When MoW₂N₃ (space group P6̄m2) is calculated with PET-MAD-S 1.6 (machine-learned potential), the Hill shear modulus is 120.0 GPa, the VRH-averaged elastic modulus E is 319.8 GPa, the C11 is 503.5 GPa, the C12 is 199.5 GPa, the C13 is 222.1 GPa and the C33 is 593.8 GPa. When MoWS₂Se₂ (space group P6̄m2) (-3.6% biaxial strain parallel to (0001), zero out-of-plane strain) is calculated with GFN1-xTB (tight binding) (remark: doubtful: it relaxed to a cell whose proportions differ from the given one's by over 8%), the minimum optical phonon frequency ω_min at the Γ point (imaginary modes negative) is 26.77 cm^-1. We ran PBE on Ag₆SiMoO₈ (space group R3) (+2.25% biaxial strain parallel to (101̄0), zero out-of-plane strain) and found that its hole conductivity effective mass (directional harmonic mean) is 3.863 m_0, its energy relative to the unstrained structure is 4.811 meV/atom and its average in-plane stress (tensile positive) is 2.367 GPa. We ran r2SCAN on V₄Ni₃O₆F₆ (space group C2) and found that its total magnetic moment per atom is 0.10 μB per atom. When SiSn (space group Iba2) is calculated with LDA, the density of states within about 0.2 eV of the Fermi energy is 0.221 states/eV per atom. We ran PBE on Ru₂TiTa (space group P4/mmm) and found that its atomic volume is 15.4 Å3/atom. When PdFeB₂ (space group I4̄m2) is calculated with MACE-MPA-0 (machine-learned potential), the Hill shear modulus is 66.61 GPa, the VRH-averaged elastic modulus E is 181.6 GPa, the C11 is 277.6 GPa, the C12 is 161.9 GPa, the C13 is 199.8 GPa and the C33 is 341.3 GPa. We ran PBE on Ga₆Ni₆FeEr₄ (space group Im3̄m) and found that its atomic volume is 16.6 Å3/atom. When Cd₄S₃Te (space group Cm) is calculated with PET-MAD-S 1.6 (machine-learned potential) (remark: without LO-TO splitting), the ω_max(Γ) is 284 cm^-1. As measured, ZnTe (sphalerite, F-43m) has a band gap of 2.2 eV. We ran PBE on ZnTe (space group P6₄22) and found that its calculated band gap is 0.52 eV. We ran PBE+D3(BJ) on CdI2-type NiO₂ (+1.5% biaxial strain parallel to (0001), zero out-of-plane strain) and found that its mean NN distance is 1.893 Å, its minimum first-shell distance around O is 1.893 Å and its maximum distance from O to its first-shell neighbors is 1.893 Å. We ran Tersoff (force field) on SiGe (space group C2/c) (external pressure of 1 GPa) and found that its atomic volume is 21.0 Å3/atom.